Formula & Symmetry & Case & Method & Remark & Result \\
\hline
CoPtNi$_{2}$Al$_{2}$ & P4mm, tetragonal & (110) facet, film 8.0 angstroms in thickness & HSE & - & density of states N(E) averaged over approximately E$_{F}$ ± 0.2 eV 0.338 states/eV per atom; spin polarisation in the vicinity of the Fermi level -4.91 %; maximum local spin moment 1.974 μB \\
MgAcReO$_{6}$ & P312, trigonal & (11-20) facet, film 7.9 angstroms in thickness & r²SCAN & - & calculated direct gap E$_{g}$,dir 1.393 eV \\
Pd$_{4}$Bi$_{3}$ & I4/mmm, tetragonal & (101) facet, film 7.0 angstroms in thickness & GGA-PBEsol & - & density of states N(E) averaged over approximately E$_{F}$ ± 0.2 eV 0.470 states/eV per atom \\
NaLiInGaS4 & C2 & - & optB88-vdW & - & calculated electronic band gap 2.3 eV \\
La$_{3}$N$_{2}$S & P-3m1, trigonal & neutral S-site vacancy (VS), supercell of 24 atoms & r²SCAN & - & average nearest-neighbor outward relaxation at the defect site -0.002 angstrom; largest host-atom relaxation distance 0.080 angstrom \\
TiTa$_{2}$Nb$_{6}$ & C2/m, monoclinic & - & r²SCAN & - & unit-cell parameter a 13.65 angstrom; b 4.667 angstrom; unit-cell edge length c 5.443 angstrom \\
Ta$_{2}$TiPt$_{2}$Se$_{10}$ & Cm, monoclinic & nanosheet, 1L nanosheet & DFT-LDA & - & density of states N(E) averaged over approximately E$_{F}$ ± 0.2 eV 0.365 states/eV per atom \\
Cu$_{3}$FeSe$_{4}$ & P-43m, cubic & neutral Fe-site vacancy (VFe), supercell of 32 atoms & GGA-PBEsol & - & density of states N(E) averaged over approximately E$_{F}$ ± 0.4 eV 0.610 states/eV per atom; spin polarisation in the vicinity of the Fermi level 25.51 %; net spin magnetisation per cell 7.736 μB; maximum local spin moment 2.419 μB \\
VSn$_{2}$ & P6$_{2}$22, hexagonal & (0001) facet, film 7.3 angstroms in thickness & HSE12 & - & density of states N(E) averaged over approximately E$_{F}$ ± 0.2 eV 0.371 states/eV per atom; spin polarisation in the vicinity of the Fermi level -35.13 %; maximum local spin moment 2.778 μB \\
Ti$_{2}$VMo$_{5}$N$_{4}$ & Pmm2, orthorhombic & neutral Ti-site vacancy (v$_\text{Ti}$) (site 1 of 2), supercell of 24 atoms & r²SCAN & - & average nearest-neighbor outward relaxation at the defect site 0.021 angstrom; largest host-atom relaxation distance 0.109 angstrom \\
CaMgIn & I4/mmm, tetragonal & neutral H interstitial defect (H$_\text{i}$), supercell of 30 atoms & r²SCAN+rVV10 & - & density of states N(E) averaged over approximately E$_{F}$ ± 0.4 eV 0.582 states/eV per atom \\
KPbBi & P6$_{3}$mc, hexagonal & (10-10) facet, film 4.0 angstroms in thickness & GGA-PBEsol & - & ionization potential (IP) 4.1 eV \\
Pt$_{4}$CuSn & C2/m, monoclinic & (010) facet, film 9.4 angstroms in thickness & HSE & - & density of states N(E) averaged over approximately E$_{F}$ ± 0.2 eV 0.400 states/eV per atom \\
MgYPt$_{6}$ & P4/mmm, tetragonal & neutral Y-on-Pt antisite (YPt) (next to 4 Mg and 8 Pt), 32-atom simulation cell, with respect to the elemental phases & OFR2 & doubtful: it includes the strain energy of another functional's geometry & ΔE$_{f}$ -1.6 eV \\
La$_{3}$AuAl$_{3}$Si$_{2}$ & P-62m, hexagonal & - & r²SCAN & - & formation enthalpy -0.7 eV atom⁻¹ \\
Mg$_{2}$RhAl$_{3}$ & R-3m, rhombohedral & Ru-for-Rh substitution (RuRh), 1-in-4 replacement & HSE & - & density of states N(E) averaged over approximately E$_{F}$ ± 0.4 eV 0.293 states/eV per atom \\
Sc$_{8}$C$_{4}$N & R-3m, rhombohedral & - & MACE-MPA-0 (machine-learned potential) & - & formation enthalpy -0.7 eV atom⁻¹ \\
mullite-type Bi$_{2}$Al$_{4}$O$_{9}$ & - & In-for-Al substitution (InAl) (6-fold site), 1-in-8 replacement & DFT-LDA & doubtful: it includes the strain energy of another functional's geometry & energy of substitution 4.7 eV \\
Ti2Rh3 & - & (001) film, about 8 Å thick, with Co for the outermost Rh & GGA-PBEsol & - & electron work function 4.5 eV \\
Pb$_{2}$Sn$_{2}$SeTe$_{3}$ & C2/m, monoclinic & - & GGA-PBEsol & - & formation enthalpy -0.4 eV atom⁻¹ \\
wurtz-kesterite Cu$_{2}$ZnSiS$_{4}$ & - & Sb-for-Si substitution (SbSi), 1-in-4 replacement & r²SCAN & - & unit-cell parameter a 6.179 angstrom; b 6.443 angstrom; unit-cell edge length c 9.683 angstrom; doped-site bond distance d$_{avg}$, averaged over the 4 nearest neighbours 2.515 angstrom; relative change in mean atomic volume 3.442 % \\
Ti$_{2}$Sn$_{2}$SSe$_{7}$ & Cm, monoclinic & - & r²SCAN+D3(BJ) & - & unit-cell parameter a 11.98 angstrom; b 7.319 angstrom; unit-cell edge length c 6.533 angstrom; crystal density 5.323 g/cm^3; mean nearest-neighbour (NN) spacing 2.560 angstrom; β (conventional cell) 90.94 ° \\
CoTcCl$_{6}$ & P-31m, trigonal & - & HSE & - & calculated largest spacing between adjacent energy levels near the Fermi level 2.612 eV; calculated occupied-unoccupied gap 2.612 eV; maximum local spin moment 2.626 μB \\
Y$_{4}$CoAg & C2/c, monoclinic & - & GGA-PBEsol & - & softest optical mode frequency at q = 0 (negative if unstable) 42.93 cm-1 \\
CaScTiPt2 & I-4m2 & Ta substituting for Sc, 1 in 5 & BEEF-vdW & - & density of states N(E) averaged over approximately E$_{F}$ ± 0.4 eV 0.758 states/eV per atom \\
Ni$_{5}$O$_{8}$ & C2/m, monoclinic & (100) facet, film 4.5 angstroms in thickness & PBEsol+SOC & not the ground state & net magnetization 0.3 μ_B/atom \\
Ti$_{2}$GaN & P6$_{3}$/mmc, hexagonal & Nb-for-Ti substitution (NbTi), 1-in-16 replacement & vdW-DF-cx & doubtful: it includes the strain energy of another functional's geometry & energy of substitution 1.0 eV \\
SrNi$_{2}$ZnF$_{8}$ & Cmmm, orthorhombic & - & WC & - & calculated electronic band gap 1.1 eV \\
BiAlO$_{3}$ & Pcca, orthorhombic & (001) facet, film 4.9 angstroms in thickness & HSE & - & mean nearest-neighbour (NN) spacing 1.995 angstrom; slab thickness between the outermost nuclei 3.042 angstrom; shortest interatomic distance 1.887 angstrom \\
YRuSn$_{2}$ & - & (001) surface slab, about 11 Å thick, orientation given in the ordered crystal's axes, with lead in place of the outermost tin & WC & - & density of states N(E) averaged over approximately E$_{F}$ ± 0.2 eV 0.628 states/eV per atom \\
matlockite-type BaFI & P4/nmm, tetragonal & (100) facet, film 9.2 angstroms in thickness & BLYP & - & electron affinity 1.3 eV \\
HfTiMoCo & F-43m & neutral Mo-on-Hf antisite, 32-atom cell, from the pure elements & optB86b-vdW & doubtful: it includes the strain energy of another functional's geometry & ΔE$_{f}$ 0.2 eV \\